First-principles data

At the DFT-PBEsol level, the Pd-Be compound PdBe₂ in Fd3̄m, #227 shows a G of 64.1 GPa and an E of 171 GPa. At the r²SCAN+rVV10 level, ZnGaPO in Pca21 shows a ΔH_f of -1.00 eV/atom.